GGA-PBEsol gives alpha-rhombohedral B (-1.6% [11-20] uniaxial strain) a reciprocal of the direction-averaged inverse hole effective mass of 0.272 m_e, a strain energy of 3.113 meV atom⁻¹ and a tension-positive uniaxial stress of -7.757 GPa. In the lab, unstrained B (β-rhombohedral, R-3m) shows a hole mass of 1.8 m_e.
rev-vdW-DF2 gives W2MoS4Te2 (#8) (+1% [010] uniaxial strain) a reciprocal of the direction-averaged inverse hole effective mass of 0.876 m_e, a strain energy of 1.055 meV atom⁻¹ and a tension-positive uniaxial stress of 1.729 GPa.
r2SCAN meta-GGA predicts that GaSeF (#186) has a reciprocal of the direction-averaged inverse hole effective mass of 0.173 m_e.
HISS predicts that MgTiCl6 (#147) (remark: doubtful) has a reciprocal of the direction-averaged inverse hole effective mass of 3.358 m_e.
r²SCAN+D3(BJ)-ATM gives Cu2ScInO4 (#166) (remark: doubtful) a reciprocal of the direction-averaged inverse hole effective mass of 8.373 m_e.
r²SCAN+D3(BJ) gives CuNCO (P21/m) (+1.5% biaxial strain in the (001) plane, other dimensions held) a reciprocal of the direction-averaged inverse hole effective mass of 1.664 m_e.
BEEF-vdW gives In5AlP6 (#6) a reciprocal of the direction-averaged inverse hole effective mass of 0.171 m_e.
GGA-PBEsol gives In4Al2P5As (#156) (+0.8% isotropic strain within the (0001) plane) a reciprocal of the direction-averaged inverse hole effective mass of 0.201 m_e, a strain energy of 1.412 meV atom⁻¹ and a direction-averaged in-plane stress σ_ip (positive for tension) of 1.162 GPa.
WC gives Pb4SnSe2Te3 (Imm2) (+1.5% biaxial strain in the (010) plane) a reciprocal of the direction-averaged inverse hole effective mass of 0.130 m_e.
GGA-PBEsol predicts that Al5InSb2As4 (#156) has a reciprocal of the direction-averaged inverse hole effective mass of 0.176 m_e and a median of the optical transition energies of 3.777 eV.
BEEF-vdW gives YGaO3 (#221) a reciprocal of the direction-averaged inverse hole effective mass of 0.819 m_e, a Hill-averaged shear modulus G_H of 100.5 GPa, a Hill Young's modulus E_H of 254.5 GPa, an elastic constant C11 of 326.7 GPa and an elastic constant C12 of 109.2 GPa.
GGA-PBEsol gives Tl3SeO4F (#140) a reciprocal of the direction-averaged inverse hole effective mass of 0.833 m_e.
MN12-L gives MgHg2Be2S5 (#119) a reciprocal of the direction-averaged inverse hole effective mass of 0.543 m_e.
GGA-PBEsol gives Zn2TiO4 (#95) (+0.75% isotropic strain within the (001) plane) (remark: doubtful) a reciprocal of the direction-averaged inverse hole effective mass of 1.684 m_e.
DFT-LDA gives C5H3IN2O2 (#1) (P = 4 GPa) (remark: doubtful) a reciprocal of the direction-averaged inverse hole effective mass of 0.945 m_e.
GLLB-SC predicts that YSeCl (#59) (remark: doubtful) has a reciprocal of the direction-averaged inverse hole effective mass of 0.804 m_e.
GLLB-SC predicts that wurtzite-stannite Cu2CdGeS4 has a reciprocal of the direction-averaged inverse hole effective mass of 0.506 m_e.
rVV10 gives C16H4F6P2O2 (#2) (remark: doubtful) a reciprocal of the direction-averaged inverse hole effective mass of 2.433 m_e.
GGA-PBEsol gives wurtzite GaP (shear strain of +2.25% between the [1-100] and [11-20] directions) a reciprocal of the direction-averaged inverse hole effective mass of 0.260 m_e, a strain energy of 1.699 meV atom⁻¹ and a shear stress component of 1.201 GPa. Experimentally, unstrained GaP (sphalerite, F-43m) has a hole mass of 0.67 m_e.
vdW-DF-C09 gives MoMnBr5 (#15) (remark: doubtful) a reciprocal of the direction-averaged inverse hole effective mass of 1.934 m_e.
GGA-PBEsol gives perovskite RbCaH3 (+0.8% isotropic strain within the (001) plane) (remark: doubtful) a reciprocal of the direction-averaged inverse hole effective mass of 1.359 m_e.
r²SCAN+rVV10 predicts that As2SSe2 (#12) (P = 0.5 GPa) has a reciprocal of the direction-averaged inverse hole effective mass of 0.439 m_e.
PBEsol+D3 predicts that BeZnSi2As4 (#121) has a reciprocal of the direction-averaged inverse hole effective mass of 0.189 m_e.
N12 predicts that Lu2Al3P3S3 (#25) has a reciprocal of the direction-averaged inverse hole effective mass of 1.353 m_e.